crystal; case; functional; remark; result
a-InGaZnO (In:Ga:Zn = 3:2:1); "O atom (neighbours Zn at 2.09 Å (which has 4 O), In at 2.10 Å (7 O), In at 2.13 Å (5 O), In at 2.14 Å (6 O); 3.76 Å from the defect) at interstitial H (charge -1; as H on metal; nearest metals Zn at 1.7 Å, Zn at 1.8 Å, Ga at 3.1 Å, Zn at 3.1 Å and Ga at 3.2 Å)"; HSE06 on r²SCAN geometries; "such values missed their lab check; a learned potential made the glass; usually not the lowest form at this charge"; "¹⁷O C_Q 2.84 MHz; EFG tensor asymmetry 0.80"
amorphous indium-zinc oxide (5:1 In:Zn); "O atom (bonded to 3 In and 1 Zn; 3.71 Å from the defect) at interstitial H (charge -1; as H on metal; nearest metals In at 1.9 Å, In at 2.0 Å, In at 2.8 Å, Zn at 3.0 Å and In at 3.2 Å)"; LAK on r²SCAN geometries; "such values missed their lab check; a learned potential made the glass; usually not the lowest form at this charge; includes a lasting rearrangement of the glass"; ¹⁷O C_Q 1.83 MHz
a-InGaZnO (In:Ga:Zn = 1:1:2); "O atom (bonded to 2 In, 1 Ga and 1 Zn; 2.99 Å from the defect) at an O vacancy holding one H (charge -1; as H on metal; the missing O was bonded to 1 In, 1 Ga and 2 Zn; nearest metals In at 2.0 Å, Zn at 2.0 Å, Zn at 2.1 Å, Ga at 2.2 Å and Zn at 3.4 Å)"; r2SCAN; "such values missed their lab check; a learned potential made the glass; metals trap two of the electrons, and in HSE06 such forms are almost never as stable as charge +1"; "¹⁷O C_Q -1.90 MHz; EFG tensor asymmetry 0.29"
amorphous indium-zinc oxide (1:5 In:Zn); "O atom (bonded to 2 In and 2 Zn; 2.88 Å from the defect) at an O vacancy holding one H (charge -1; as H on metal; the missing O was bonded to 1 In and 3 Zn; nearest metals Zn at 1.7 Å, Zn at 1.9 Å, In at 2.1 Å, Zn at 2.6 Å and Zn at 2.9 Å)"; r2SCAN; "such values missed their lab check; a learned potential made the glass; it may ionize in a larger cell; metals trap two of the electrons, and in HSE06 such forms are almost never as stable as charge +1"; "¹⁷O C_Q -1.50 MHz; EFG tensor asymmetry 0.25"
a-InGaZnO (In:Ga:Zn = 3:1:1); O atom (bonded to 1 In and 2 Ga at 1.86 to 2.08 Å), no defects, quench #8; r²SCAN with semicore states; "such values missed their lab check; a learned potential made the glass"; ¹⁷O C_Q 6.11 MHz
amorphous Ga2O3; "O atom (bonded to 3 Ga; 3.49 Å from the defect) (the lower in coupling of 2 such) at interstitial H (charge -1; as H on metal; nearest metals Ga at 1.7 Å, Ga at 1.9 Å, Ga at 2.8 Å, Ga at 3.2 Å and Ga at 3.3 Å)"; r2SCAN; "such values missed their lab check; a learned potential made the glass; usually not the lowest form at this charge"; "¹⁷O C_Q 4.00 MHz; EFG tensor asymmetry 0.61"
a-InGaZnO (In:Ga:Zn = 1:4:1); "O atom (bonded to 1 In and 2 Ga; 3.57 Å from the defect) at an O vacancy (charge 0; the missing O was bonded to 1 In and 2 Ga; nearest metals Ga at 1.3 Å, In at 1.9 Å, Ga at 2.0 Å, Zn at 3.3 Å and Ga at 3.4 Å)"; HSE06 on r²SCAN geometries; "such values missed their lab check; a learned potential made the glass"; ¹⁷O C_Q 5.40 MHz
amorphous indium-zinc oxide (1:2 In:Zn); "O atom (bonded to 1 In and 4 Zn; 3.49 Å from the defect) at interstitial H (charge +1; as a hydroxyl; nearest metals Zn at 2.3 Å, Zn at 2.4 Å, Zn at 2.6 Å, Zn at 2.6 Å and Zn at 2.6 Å)"; r2SCAN; "such values missed their lab check; a learned potential made the glass"; "¹⁷O C_Q -1.48 MHz; EFG tensor asymmetry 0.77"
a-InGaZnO (In:Ga:Zn = 1:2:1); O atom (bonded to 2 Ga and 1 Zn at 1.84 to 2.33 Å), no defects, quench #7; LAK on r²SCAN geometries; "such values missed their lab check; a learned potential made the glass"; ¹⁷O C_Q 4.84 MHz
amorphous gallium-zinc oxide (1:5 Ga:Zn); O atom (bonded to 1 Ga and 2 Zn at 1.82 to 1.91 Å), no defects, quench #5; LAK on r²SCAN geometries; "such values missed their lab check; a learned potential made the glass"; ¹⁷O C_Q 4.69 MHz
amorphous indium-gallium oxide (1:1 In:Ga); O atom (bonded to 2 In and 2 Ga at 1.87 to 2.56 Å), no defects, quench #5; r²SCAN with semicore states; "such values missed their lab check; a learned potential made the glass; the sign means little, as η is near 1"; ¹⁷O C_Q -2.95 MHz
amorphous gallium-zinc oxide (1:1 Ga:Zn); "O atom (bonded to 3 Ga and 1 Zn; 3.37 Å from the defect) at an O vacancy holding one H (charge +1; as H on metal; the missing O was bonded to 2 Ga and 2 Zn; nearest metals Ga at 1.8 Å, Ga at 2.1 Å, Zn at 2.4 Å, Zn at 2.4 Å and Zn at 3.5 Å)"; LAK on r²SCAN geometries; "such values missed their lab check; a learned potential made the glass"; ¹⁷O C_Q 2.98 MHz
a-InGaZnO (In:Ga:Zn = 4:1:1); "O atom (neighbours In at 2.03 Å (which has 5 O), In at 2.12 Å (5 O), In at 2.17 Å (5 O); 2.7 Å from the defect) at an O vacancy (charge 0; the missing O was bonded to 3 In; nearest metals In at 1.7 Å, In at 2.1 Å, In at 2.5 Å, In at 3.1 Å and In at 3.1 Å)"; HSE06 on r²SCAN geometries; "such values missed their lab check; a learned potential made the glass; it may ionize in a larger cell"; "¹⁷O C_Q 5.44 MHz; EFG tensor asymmetry 0.42"
a-InGaZnO (In:Ga:Zn = 1:3:6); O atom (bonded to 2 Ga and 1 Zn at 1.86 to 2.02 Å), no defects, quench #7; r²SCAN with semicore states; "such values missed their lab check; a learned potential made the glass"; ¹⁷O C_Q 5.75 MHz
amorphous indium-gallium oxide (1:2 In:Ga); "O atom (bonded to 2 In and 1 Ga; 3.31 Å from the defect) at interstitial H (charge -1; as a hydroxyl; nearest metals Ga at 2.4 Å, Ga at 2.4 Å, Ga at 2.5 Å, Ga at 2.7 Å and In at 2.9 Å)"; r2SCAN; "such values missed their lab check; a learned potential made the glass; metals trap two of the electrons, and in HSE06 such forms are almost never as stable as charge +1; includes a lasting rearrangement of the glass"; "¹⁷O C_Q 4.87 MHz; EFG tensor asymmetry 0.82"
amorphous InGaZnO4 with a low mass density of 5.24 g cm⁻³; "O atom (bonded to 1 In and 2 Ga; 2.44 Å from the defect) at an O vacancy (charge +2; the missing O was bonded to 1 In, 1 Ga and 1 Zn; nearest metals Zn at 1.8 Å, In at 2.3 Å, Ga at 2.5 Å, Ga at 3.5 Å and In at 4.0 Å)"; HSE06 on r²SCAN geometries; "such values missed their lab check; a learned potential made the glass; includes a lasting rearrangement of the glass"; ¹⁷O C_Q 6.62 MHz